crystal  space group  case  functional  remark  ionization energy [eV]
ordered KSb0.5As0.5  P21/c  (100) surface plane  r2SCAN+rVV10  -  2.56
Na2CrO4  Cmcm  (010) surface plane, no spin  r²SCAN  -  7.09
LuAsO4  I41/amd  (100) surface  r²SCAN  -  7.87
InGa2Sb3  Cc  (010) surface  r2SCAN+rVV10  -  4.68
Sc6IrO12  R-3  (0001) surface  r²SCAN  -  6.33
BaNi2F6  Pnma  (201) surface plane  r2SCAN+U  -  6.73
Li2MgBr4  Cmmm  (201) surface plane  r2SCAN+rVV10  -  7.15
NaPbF3  Pnma  (100) surface plane  r²SCAN  -  6.73
Cs2LiTbCl6  Fm-3m  (111) surface plane  r²SCAN  4f levels left out  6.69
Au2SiF8  P-1  (01-1) surface plane  r2SCAN+rVV10  -  9.01
SnSe2  Fd-3m  (210) surface plane  r²SCAN  -  5.79
PtGeS  Pca21  (010) surface plane  r2SCAN+rVV10  -  5.87
Ca3(BO3)2  R-3c  (0001) surface  r²SCAN  -  5.46
AgInTe2  I-42d  (110) surface  r2SCAN+rVV10  -  5.38
Ag2SiO3  Cmc21  (110) surface  r²SCAN  -  6.76
Cd2P2O7  P-1  (011) surface  r2SCAN+rVV10  -  7.58
BaCa2RhO5  Immm  (011) surface plane  r²SCAN  -  2.79
VSbO5  C2/c  (110) surface  r2SCAN+rVV10  -  9.17
HgCdSeS  I212121  (001) surface  r²SCAN  -  5.85
BaH(OH)  P4/nmm  (101) surface plane  r²SCAN  -  4.42
Sr3TaAs3O  Pnma  (001) surface plane  r2SCAN+rVV10  -  4.01
Ba4BiInO8  Cmmm  (010) surface plane  r²SCAN  -  3.71
Y2ScN3  P-3m1  (10-12) surface plane  r2SCAN+rVV10  -  3.42
CuIn5Se4S4  C2  (100) surface plane  r²SCAN  -  5.57
Sr3Al2O6  I4/mmm  (001) surface plane  r²SCAN  -  3.66
BaSn(PO4)2  C2/m  (11-2) surface  r2SCAN+rVV10  -  7.41
ordered Mg0.5Hg0.5Te  R3m  (11-20) surface plane  r2SCAN+rVV10  -  5.51
FeAl2Se4  P-3m1  (0001) surface plane  r2SCAN+rVV10  -  4.26
RaZn2O3  Immm  (011) surface  r²SCAN  -  3.61
CsHgBr3  P3121  (10-10) surface  r2SCAN+rVV10  -  6.67
MgMo2O4  Fd-3m  (110) surface plane  r2SCAN+U  -  4.00
YGaTeO6  P-31c  (10-12) surface plane  r²SCAN  -  6.84